DFT results

Within PBE0-D3(BJ)//ωB97X-D3(BJ), gaseous CoCp(vtms) (name: (cyclopentadienyl)(vinyltrimethylsilane)cobalt) (remark: the singlet is spin-contaminated, so the true gap is probably about twice this) is found to have an electronic energy of the singlet relative to the triplet of 0.53 eV.